*Ti(NH)Cl → *TiNCl + *H on the N/Ti-terminated TiN(100) facet / optB88-vdW//rev-vdW-DF2 (remark: the same calculation in rev-vdW-DF2 missed its lab check; the barrier may be too low, as DFT didn't follow the whole path) / activation barrier relative to the adsorbed reactant: 0.98 eV
amorphous indium gallium zinc oxide with an atomic ratio of In:Ga:Zn = 2:1:1, O atom (bonded to 1 In and 2 Ga; 3.37 Å from the defect) at an O vacancy (charge +2; the missing O was bonded to 1 In, 1 Ga and 2 Zn; nearest metals Zn at 1.9 Å, In at 2.4 Å, Zn at 2.8 Å, Ga at 2.8 Å and Ga at 3.6 Å) / LAK on r2SCAN geometries (remark: such values missed their lab check; a learned potential made the glass; includes a lasting rearrangement of the glass) / ¹⁷O quadrupole coupling C_Q (eQV_zz/h): 3.38 MHz
La4Al5Br2 (lanthanum aluminum bromide) (Cmmm), DFT-r2SCAN optimised structure, c_0 < a_0 < b_0 / r2SCAN / average Fermi velocity: 3.30 ×10⁵ m/s
underdense amorphous InGaZnO4 of density 5.24 g/cm³, Zn atom (bonded to 4 O at 1.90 to 2.02 Å), quenched sample no. 7, free of defects / LAK on r2SCAN geometries (remark: such values missed their lab check; a learned potential made the glass) / QCC C_Q for Zn-67: 18.2 MHz
gas-phase reaction SiCl(CH3)3 → SiCl(CH2)(CH3)2 + H / PBE0-D3(BJ) (remark: not checked against measurements) / ΔH_rxn at 298 K: 413.1 kJ/mol / entropy change on reaction at a temperature of 298 K and a pressure of 1 bar: 133 J/(mol K)
amorphous indium gallium zinc oxide with an atomic ratio of In:Ga:Zn = 3:2:1, In atom (neighbours O at 2.02, 2.16, 2.19, 2.21 and 2.25 Å; nearest metal Ga at 2.96 Å; 2.54 Å from the defect) at an O vacancy (charge +2; the missing O was bonded to 3 In and 1 Ga; nearest metals In at 2.1 Å, In at 2.5 Å, In at 2.5 Å, Ga at 2.8 Å and Ga at 3.7 Å) / HSE06 on r2SCAN geometries (remark: such values missed their lab check, which had only other elements; a learned potential made the glass) / ¹¹⁵In quadrupolar coupling constant C_Q: -352 MHz / electric field gradient asymmetry parameter: 0.30
SiH4(ads) on a-SiO2, Si-CH3 site density 4.1 /nm², non-dissociative adsorption, θ = 0.69 nm⁻² / r2SCAN+rVV10 (remark: one small patch, and a learned potential made the glass) / shortest nonbonded Si···O distance between adsorbate Si and surface O: 3.34 angstrom / largest adsorption-induced change in Si-H bond length: 0.003 angstrom
H-transfer step from adsorbed PH2 to the Ir(111) surface, PH2* → PH* + H* / rev-vdW-DF2 (remark: not checked against measurements) / ΔE_r (each adsorbed species calculated separately): -0.62 eV